First-principles data

α-cristobalite SiO2(101) with 4.9 single silanols per nm², N atom (in C2H8NSi; bonded to 2 C and Si; accepting an H bond from O) of the adsorbed product of the step O-SiH(NMe2)2* → O-SiH2(NMe2)* + MeN=CH2 (earlier: SiH(NMe2)3 binds at O-H and loses NMe2 as HNMe2), coverage 0.61 per nm² | HSE06 ΔSCF on r²SCAN+rVV10 geometries (remark: not checked against measurements; the product may have lower forms) | N 1s binding energy shift with respect to N bound to 2 C and one Si in gaseous tris(dimethylamino)silane: 1.07 eV
beta-Si3N4 in P63/m, C on Si's site next to a vacancy of N, charge -1, on the N site with 3 Si at 1.73 to 1.74 Å, atom: N with 1 C at 1.55 Å and 2 Si at 1.72 to 1.73 Å, 1.6 Å from the defect | HSE06 ΔSCF on r²SCAN geometries (remark: such values missed their lab check) | N 1s XPS chemical shift vs. the equivalent site in the defect-free crystal: -0.57 eV | N 1s XPS chemical shift vs. the mean of all nitrogen sites in the defect-free crystal: -0.88 eV